Calculated properties

formula & symmetry & measured & method & formation energy from the elements [eV/atom] \\
\hline
vacancy-ordered double perovskite Rb2TiCl6 & Fm-3m & formation enthalpy -1767 kJ/mol & PBEsol & -1.9 \\